DFT results

- α-quartz SiO2 (P3_221), Sn_Si–Al_Si pair, charge +1, spin 1, about C1 symmetry, nucleus: O with 1 Si at 1.60 Å and 1 Al at 1.67 Å, 2.74 Å from the atom with the most spin: DD-PBE0 on HSE06 geometries (remark: HSE06, which gave the structure, may spread the hole too far) ¹⁷O hyperfine coupling (A_xx + A_yy + A_zz)/3 -2.63 MHz, ¹⁷O anisotropic hfi parameter (A∥ − a)/2 -3.26 MHz, ¹⁷O quadrupolar coupling constant C_Q -3.71 MHz, ∫(ρ↑ − ρ↓) dV over the atom's Voronoi cell 0.048 electrons